formula, symmetry, case, theory, remark, result
GaAlN2, "P3m1, trigonal", "(11-20)-oriented surface, 6.3 Å thick film", HSE06@PBE, -, electron affinity 3.32 eV
BiSbSe2Te, "R-3m, rhombohedral", "two-dimensional (2D) nanosheet, 2 layers thick", DFT (LDA), -, ionization potential 5.45 eV
VN, "P63/mmc, hexagonal", "substitutional manganese on the vanadium site (Mn_V), 1-in-18 replacement", r2SCAN+rVV10, doubtful, density of states within about 0.4 eV of the Fermi level 0.488 states/eV per atom
Sn2SeS3, "P-3m1, trigonal", "two-dimensional (2D) nanosheet, 2 layers thick", PBE+D3(BJ), -, hole mass (harmonic mean over directions) 0.478 m_e